{"formula": "Y2ScIn3AlGaN8", "sg": "Cm", "xc": "PET-OMAD-S (machine-learned potential)", "remark": "doubtful: the cell and its end members may not have kept one structure", "excess enthalpy over a mechanical mixture of Cm Y3In3AlGaN8 and Cm Sc3In3AlGaN8 [meV/atom]": 20.55}